Cu2O(100) with a bridging OH density of 5.6 nm⁻², as a model of the native oxide on Cu, reaction HfCpCl3 → Hf(C5H5)Cl2* + Cl* (with one of the surface's OH pulled off it and onto the Hf, so that the unit has no bond to the surface; HfCpCl3 = trichloro(cyclopentadienyl)hafnium), 1.43 nm² of surface per supercell by optB88-vdW//r2SCAN+rVV10 (remark: r2SCAN+rVV10 missed its lab check on barriers; an approximate top, which may be no true saddle; includes a rearrangement of the surface) => activation barrier (from the adsorbed state) 0.08 eV
non-crystalline InGaZnO4 formed by cooling at 3 kelvin per picosecond, O atom (bonded to 1 In, 2 Ga and 1 Zn at 1.86 to 2.35 Å), quenched sample no. 7, free of defects by LAK on r2SCAN geometries (remark: such values missed their lab check; a learned potential made the glass) => quadrupole coupling C_Q of ¹⁷O 2.81 MHz
α-Al2O3 (R-3c, rhombohedral), V_Al center, charge +3, spin 2, about C1 symmetry, nucleus: Al with 6 O at 1.82 to 1.94 Å, 1.9 Å from the atom with the most spin by hybrid DFT (HSE06) (remark: a lower, rearranged state exists; the state is in doubt; the ground state is unsure; the isotropic part lacks core polarization) => principal ²⁷Al hyperfine value (smallest in size) -8.52 MHz, principal ²⁷Al hyperfine value (middle in size) -8.86 MHz, principal ²⁷Al hyperfine value (largest in size) -9.67 MHz
clean Mo(110) surface, one impact of a neutral 25 eV Ar atom, perpendicular impact on a slab at 0 K, lateral offsets of 1.56 and 1.68 Å from two uppermost Mo atoms, depth positive below the highest host atom and negative above by r2SCAN molecular dynamics (remark: one trajectory, not a mean) => kinetic energy of the slab (at 493.4 fs) 5.42 eV
AlN (wurtzite), Mg content 8.33% and Ti content 8.33% of cation sites, (0001) epitaxial film, -3% biaxial strain, alloy modeled by one Al40Mg4Ti4N48 SQS by DFT (LDA) (remark: the same calculation in r2SCAN+rVV10 missed its lab check) => optical permittivity perpendicular to c 4.87, optical permittivity along c 5.28
ZrSi2-type HfGe2, crystal structure from r2SCAN, cell edges c, a, b in order of increasing length by r2SCAN+SOC + Boltzmann transport with a constant mean free path (remark: the same calculation in r2SCAN missed its lab check; so anisotropic that a polycrystal's value can lie far from the mean) => apparent carrier density from the size of the mean Hall coefficient at 295 K 0.309 ×10²² cm⁻³, Hall mobility at 295 K per nm of mean free path 8.58 cm²/(V s)
gaseous La(OMe), name: methoxolanthanum by B2GP-PLYP-D3(BJ)//ωB97X-D3(BJ) (remark: not checked against measurements) => adiabatic ionization energy 5.38 eV
B substituting for Si at the metastable form of the coincidence interface of C54 TiSi2(001) with N-terminated wurtzite AlN(000-1), substituting on the most open Si site, one solute atom per 0.79 nm², matched at 4:9 surface cells, rotated by 0.1°, AlN strained by 2.5% and 1.9%, with a the shortest axis and c the longest by DFT (r2SCAN) (remark: not checked against measurements; an idealized interface, with no sites tried inside the AlN; the clean interface may be only metastable; the solute relaxes over 1 Å off that site) => segregation energy from a substitutional site in bulk TiSi2 (negative if bound) -1.08 eV